Computed values

Calculations on orthorhombic Na-Ca-Mg-Pt compound NaCaMgPt2 [Imm2] with r²SCAN yield an energy of formation of -0.69 eV/atom.
Calculations on scheelite-type NaBiMo2O8 [I-4] with r2SCANh yield a volume of 13.1 Å³/atom.
Calculations on AlN (aluminum nitride) with diffusion Monte Carlo on cohesion (with LDA's fixed nodes, against r2SCAN) yield a correction by diffusion Monte Carlo to the cohesive energy of -0.01 eV per atom.
With r2SCAN linear response, mean field, we obtain for tetragonal K3Mn2P2F [P4/nmm] (transition: Néel) a mean-field Néel temperature by linear response of 1266 K.
With GGA-PBE, we obtain for orthorhombic lithium manganese hydride Li2MnH5 [Cmcm] (spin-paired calculation) a volume of 6.6 Å³/atom.
Calculations on EuPt2Sb2 [P4/nmm] with r²SCAN yield a largest atomic moment of 6.85 μB, a magnetisation of 0.00 T, a size of the spin polarisation at Fermi level of 0.0 % and a lead of parallel spins over the best other order of -8 meV per magnetic atom.
With PBEsol+DMFT at 600 K with a fixed double counting, we obtain for monoclinic nickel zirconium sulfide NiZr4S8 [C2/m] a magnetic ions' share of the states at the poorer edge of the gap by DMFT, taken as 0 if there is no gap or a wide band sets it of 0.0 %.
With r2SCAN+U, we obtain for monoclinic CoSiF8 [C2/m] an energy of formation of -2.49 eV/atom.
With r2SCANh, we obtain for monoclinic ZnAlAsTe [Cm] a volume of 25.4 Å³/atom.
Calculations on trigonal AgMnSbO6 [P312] with GGA-PBE yield a net moment of 0.14 μB/atom.
With r²SCAN, we obtain for KGdCuO3 [C2/m] a mean voltage of taking out all its K of 2.69 V.
With r²SCAN, we obtain for tetragonal ZnAl2Se4 (zinc aluminum selenide) [I-4] a density of 4.27 g/cm³, an energy above competing phases of -30 meV/atom and a cohesive energy of 3.67 eV/atom. As measured, ZnAl2Se4 (I-4) has a density of 4.37 g/cm³ (chalcopyrite type).
Calculations on orthorhombic MgIn2SiP4 [Pmn21] with HSE yield a calculated least direct gap of 2.41 eV.
With GGA-PBE, we obtain for tetragonal yttrium manganese silicide YMnSi [P4/nmm] a density of 5.18 g/cm³, an energy above competing phases of -1 meV/atom, a cohesive energy of 4.80 eV/atom and a states at Fermi level of 0.76 per eV per atom.
Calculations on tetragonal titanium vanadium nitride Ti2VN3 [I4/mmm] (spin-paired calculation) with r²SCAN yield a volume of 9.2 Å³/atom.
With r2SCAN+U, we obtain for La2Co2O5 [Pnma] a largest atomic moment of 2.51 μB, a magnetisation of 0.00 T and a lead of parallel spins over the best other order of -56 meV per magnetic atom.